At the HSE06 level, RhAgPtNiAl4 (Pmmm, No. 47) shows a D(E) averaged from about 0.2 eV below to about 0.2 eV above E_F of 0.263 states/eV per atom.

According to LDA, U2IrC2 (I4/mmm) has a ΔH_f of -0.23 eV/atom.

At the PET-OMat-S (machine-learned potential) level, CuPdAu7 (P-31m, No. 162) shows a mean atomic volume of 17.0 A^3/atom.

At the MACE-MPA-0 (machine-learned potential) level, Cd7Se3Te4 (R3m, No. 160) shows a stiffness matrix element C44 of 10.46 GPa, a ν_H of 0.343, an isotropic aggregate V_P of 3.134 km/s, an isotropic aggregate V_S of 1.530 km/s and a Debye temperature Θ_D from the average sound velocity of 158.1 K.